DFT results

Task: estimate the transition-state theory on r2SCAN+rVV10 result for the reaction SiCl2* → SiCl* + Cl* (decomposition of an adsorbed fragment; the group's Cl moves to a surface Si atom that is two bonds from its site) bridging the two atoms of one dimer (Si and Si) on otherwise clean Si0.5Ge0.5(001)-(2×1) strained to the Si lattice constant (−2.0%) (in-plane supercell area 2.36 nm²) (remark: this method missed its lab check on barriers; one random arrangement of the alloy).
Answer: log10 of the rate constant of crossing the barrier in s⁻¹ (400 °C) 8.5, log10 of the rate constant of crossing the barrier in s⁻¹ (600 °C) 9.4, log10 of the rate constant of crossing the barrier in s⁻¹ (800 °C) 10.0 and log10 of the rate constant of crossing the barrier in s⁻¹ (1000 °C) 10.4

Q: What does transition-state theory on HSE06-D3(BJ)//r2SCAN+rVV10 with a ωB97M-V cluster correction give for the reaction GeH4(g) → GeH3* + H* (dissociative adsorption) at two bonded surface atoms (bare Si and bare Si) on otherwise H-covered Si(110) (1.25 nm² cell) (remark: r2SCAN+rVV10 missed its lab check on barriers)?
A: The log10 of the rate constant of crossing the barrier in s⁻¹ (from the adsorbed state, 800 °C) is 9.7 and the log10 of the rate constant of crossing the barrier in s⁻¹ (from the adsorbed state, 1000 °C) is 10.1.

Task: estimate the transition-state theory on r2SCAN+rVV10 result for the etch step *TiCl3 + *Cl → TiCl4(g) (the Ti is an adatom, and takes Cl from the terrace) on Ti(0001) whose terrace holds 5.1 Cl atoms per nm² (1.19 nm² slab cell) (remark: not checked against measurements; r2SCAN+rVV10's magnetism here may be an artefact; the products lie above the transition state).
Answer: log10 of the rate constant of crossing the barrier in s⁻¹ (25 °C) 5.8, log10 of the rate constant of crossing the barrier in s⁻¹ (250 °C) 8.9 and log10 of the rate constant of crossing the barrier in s⁻¹ (600 °C) 10.6

Q: What does transition-state theory on RPBE//r2SCAN+rVV10 give for the reaction PH2* → PH* + H* (decomposition of an adsorbed fragment; the group's H moves to a surface Si atom that is two bonds from its site) at two neighbouring atoms of a step's edge (Si-PH2 and bare Si) on otherwise H-covered 4H-SiC(000-1) with bilayer steps (2.62 nm² cell) (remark: r2SCAN+rVV10 missed its lab check on barriers)?
A: The log10 of the rate constant of crossing the barrier in s⁻¹ (1100 °C) is 11.7, the log10 of the rate constant of crossing the barrier in s⁻¹ (1350 °C) is 11.9 and the log10 of the rate constant of crossing the barrier in s⁻¹ (1600 °C) is 12.0.

Task: estimate the transition-state theory on r2SCAN+rVV10 result for the reaction O-H* + O-Si(nPr)Cl2* → (O)2Si(nPr)Cl* + HCl (later ligand exchange; following O-H* + Si(nPr)Cl3 → O-Si(nPr)Cl2* + HCl; the grafted Si is bonded to one O of the surface) on amorphous SiO2 with 4.1 OH/nm² (in-plane supercell area 1.45 nm²) (remark: this method missed its lab check on barriers; a higher saddle may lie on the way; one patch of a glass that a learned potential made).
Answer: log10 of the rate constant of crossing the barrier in s⁻¹ (100 °C) -4.5, log10 of the rate constant of crossing the barrier in s⁻¹ (200 °C) -1.1, log10 of the rate constant of crossing the barrier in s⁻¹ (300 °C) 1.1 and log10 of the rate constant of crossing the barrier in s⁻¹ (400 °C) 2.6

Q: What does transition-state theory on r2SCAN+rVV10 give for the reaction Cl* + H* → HCl(g) (recombinative desorption) at neighbouring atoms of two dimers in one row (Si-Cl and Si-H) on otherwise clean silicon(001)-2×1 with one arsenic atom bonded to the first atom as its dimer partner (in-plane supercell area 2.36 nm²) (remark: this method missed its lab check on barriers; the saddle may be that of another motion)?
A: The log10 of the rate constant of crossing the barrier in s⁻¹ (400 °C) is -7.9, the log10 of the rate constant of crossing the barrier in s⁻¹ (600 °C) is -2.7, the log10 of the rate constant of crossing the barrier in s⁻¹ (800 °C) is 0.6 and the log10 of the rate constant of crossing the barrier in s⁻¹ (1000 °C) is 2.9.

Q: What does transition-state theory on RPBE//r2SCAN+rVV10 give for the reaction O-H* + AlH3(NEtMe2) → O-AlH2(NEtMe2)* + H2 (first ligand exchange) on hydroxylated α-Al2O3(0001), with 15.3 bridging OH per nm² (1.37 nm² cell) (remark: r2SCAN+rVV10 missed its lab check on barriers)?
A: The log10 of the rate constant of crossing the barrier in s⁻¹ (from the adsorbed state, 100 °C) is 3.6, the log10 of the rate constant of crossing the barrier in s⁻¹ (from the adsorbed state, 200 °C) is 5.5 and the log10 of the rate constant of crossing the barrier in s⁻¹ (from the adsorbed state, 300 °C) is 6.8.

Task: estimate the transition-state theory on HSE06-D3(BJ)//r2SCAN+rVV10 result for the reaction N-Hf(C5H5)(NMe2)2* + NH3 + NH3 → N-Hf(C5H5)(NH2)(NMe2)* + HNMe2 + NH3 (co-reactant's ligand exchange; following N-H* + HfCp(NMe2)3 → N-Hf(C5H5)(NMe2)2* + HNMe2; the grafted Hf is bonded to one NH of the surface) on β-phase Si3N4(0001) with surface group densities of 6.0 nm⁻² (NH2) and 6.0 nm⁻² (NH) (in-plane supercell area 1.50 nm²) (remark: r2SCAN+rVV10 missed its lab check on barriers).
Answer: log10 of the rate constant of crossing the barrier in s⁻¹ (from the adsorbed state, 100 °C) -1.0, log10 of the rate constant of crossing the barrier in s⁻¹ (from the adsorbed state, 200 °C) 1.4, log10 of the rate constant of crossing the barrier in s⁻¹ (from the adsorbed state, 300 °C) 3.0 and log10 of the rate constant of crossing the barrier in s⁻¹ (from the adsorbed state, 400 °C) 4.0

Task: estimate the transition-state theory on r2SCAN+rVV10 result for the reaction O-H* + O-Hf(NEtMe)3* → (O)2Hf(NEtMe)2* + HNEtMe (later ligand exchange; following O-H* + Hf(NEtMe)4 → O-Hf(NEtMe)3* + HNEtMe; the grafted Hf is bonded to two O of the surface) on amorphous InGaZnO4 with 6.9 OH/nm² (in-plane supercell area 1.16 nm²) (remark: this method missed its lab check on barriers; a higher saddle may lie on the way; may be largely strain; one patch of a glass that a learned potential made; the products lie above the transition state).
Answer: log10 of the rate constant of crossing the barrier in s⁻¹ (from the start of the path, 100 °C) 9.7, log10 of the rate constant of crossing the barrier in s⁻¹ (from the start of the path, 200 °C) 10.3, log10 of the rate constant of crossing the barrier in s⁻¹ (from the start of the path, 300 °C) 10.7 and log10 of the rate constant of crossing the barrier in s⁻¹ (from the start of the path, 400 °C) 11.0

Task: estimate the transition-state theory on r2SCAN+rVV10 result for the reaction O-H* + HfCp(NMe2)3 → O-Hf(C5H5)(NMe2)2* + HNMe2 (first ligand exchange) on hydroxylated monoclinic ZrO2(001), with 7.5 bridging OH per nm² (1.07 nm² cell) (remark: this method missed its lab check on barriers; crowded by its periodic images).
Answer: log10 of the rate constant of crossing the barrier in s⁻¹ (from the adsorbed state, 100 °C) 9.8, log10 of the rate constant of crossing the barrier in s⁻¹ (from the adsorbed state, 200 °C) 10.2, log10 of the rate constant of crossing the barrier in s⁻¹ (from the adsorbed state, 300 °C) 10.5 and log10 of the rate constant of crossing the barrier in s⁻¹ (from the adsorbed state, 400 °C) 10.7

Task: estimate the transition-state theory on RPBE//r2SCAN+rVV10 result for the etch step *IrBr + *Br → IrBr2(g) (the Ir is an adatom, and takes Br from the terrace) on Ir(111) whose terrace holds 1.0 Br atoms per nm² (1.02 nm² slab cell) (remark: not checked against measurements; the products lie above the transition state; the saddle may be that of another motion).
Answer: log10 of the rate constant of crossing the barrier in s⁻¹ (25 °C) 9.1, log10 of the rate constant of crossing the barrier in s⁻¹ (250 °C) 10.6 and log10 of the rate constant of crossing the barrier in s⁻¹ (600 °C) 11.3

Task: estimate the transition-state theory on HSE06-D3(BJ)//r2SCAN+rVV10 result for the etch step *HfCl3 + *O + HF(g) + HF(g) → *HfCl3-F + *O-H + HF(g) (HF splitting its H-F bond over HfCl3 and O, with a second HF as the proton's relay) on chlorinated monoclinic HfO2(-111) (2.3 terminal + 6.9 bridging Cl nm⁻²) (1.31 nm² slab cell) (remark: not checked against measurements; includes the strain of a crowded layer).
Answer: log10 of the rate constant of crossing the barrier in s⁻¹ (from the adsorbed state, 25 °C) -7.9, log10 of the rate constant of crossing the barrier in s⁻¹ (from the adsorbed state, 250 °C) -0.1 and log10 of the rate constant of crossing the barrier in s⁻¹ (from the adsorbed state, 600 °C) 4.1

Task: estimate the transition-state theory on HSE06-D3(BJ)//r2SCAN+rVV10 result for the reaction SiH2Cl2(g) → SiHCl2* + H* (dissociative adsorption; SiHCl2 goes to the Ge atom and H to the Si atom) at the two atoms of one dimer (bare Si and bare Ge) on clean Si0.75Ge0.25(001)-2×1, strained to the lattice of Si (−1.0%) (2.36 nm² cell) (remark: r2SCAN+rVV10 missed its lab check on barriers; one random arrangement of the alloy).
Answer: log10 of the rate constant of crossing the barrier in s⁻¹ (from the adsorbed state, 800 °C) 9.9 and log10 of the rate constant of crossing the barrier in s⁻¹ (from the adsorbed state, 1000 °C) 10.2

Task: estimate the transition-state theory on ωB97M-V//r2SCAN+rVV10 result for the reaction O-H* + ZrCp(NMe2)3 → O-Zr(C5H5)(NMe2)2* + HNMe2 (first ligand exchange) on hydroxylated hexagonal La2O3(0001), with 10.0 OH per nm² (1.20 nm² cell) (remark: r2SCAN+rVV10 missed its lab check on barriers).
Answer: log10 of the rate constant of crossing the barrier in s⁻¹ (from the adsorbed state, 100 °C) 9.4, log10 of the rate constant of crossing the barrier in s⁻¹ (from the adsorbed state, 200 °C) 10.0, log10 of the rate constant of crossing the barrier in s⁻¹ (from the adsorbed state, 300 °C) 10.4 and log10 of the rate constant of crossing the barrier in s⁻¹ (from the adsorbed state, 400 °C) 10.7